{"compound": "Ba6N6OOs2", "space_group": "#148", "method": "DFT (r2SCAN)", "root mean square atomic displacement (Ba, ∥ c, 298 K) [Å]": 0.117, "square root of the mean-square displacement (MSD) of Ba along an axis normal to c at 298 K [Å]": 0.102, "root mean square atomic displacement (Os, ∥ c, 298 K) [Å]": 0.094, "square root of the mean-square displacement (MSD) of Os along an axis normal to c at 298 K [Å]": 0.077, "root mean square atomic displacement (O, ∥ c, 298 K) [Å]": 0.116, "square root of the mean-square displacement (MSD) of O along an axis normal to c at 298 K [Å]": 0.105}
{"compound": "phenakite-type BeF4Li2", "method": "DFT (r2SCAN)", "root mean square atomic displacement (Li, ∥ c, 298 K) [Å]": 0.119, "square root of the mean-square displacement (MSD) of Li along an axis normal to c at 298 K [Å]": 0.131, "root mean square atomic displacement (Be, ∥ c, 298 K) [Å]": 0.101, "square root of the mean-square displacement (MSD) of Be along an axis normal to c at 298 K [Å]": 0.112, "root mean square atomic displacement (F, ∥ c, 298 K) [Å]": 0.118, "square root of the mean-square displacement (MSD) of F along an axis normal to c at 298 K [Å]": 0.133}
{"compound": "CeSe2Br2", "space_group": "C2/m", "method": "r²SCAN+rVV10", "u_rms(Ce) along a at 298 K [Å]": 0.123, "b-axis RMS displacement of Ce at 298 K [Å]": 0.111, "root mean square atomic displacement (Ce, ∥ c, 298 K) [Å]": 0.142, "u_rms(Se) along a at 298 K [Å]": 0.166, "b-axis RMS displacement of Se at 298 K [Å]": 0.150, "root mean square atomic displacement (Se, ∥ c, 298 K) [Å]": 0.180}
{"compound": "LiTcO4·3H2O", "space_group": "#186", "method": "r²SCAN+rVV10", "root mean square atomic displacement (Li, ∥ c, 298 K) [Å]": 0.140, "square root of the mean-square displacement (MSD) of Li along an axis normal to c at 298 K [Å]": 0.144, "root mean square atomic displacement (Tc, ∥ c, 298 K) [Å]": 0.131, "square root of the mean-square displacement (MSD) of Tc along an axis normal to c at 298 K [Å]": 0.096, "root mean square atomic displacement (O, ∥ c, 298 K) [Å]": 0.161, "square root of the mean-square displacement (MSD) of O along an axis normal to c at 298 K [Å]": 0.133}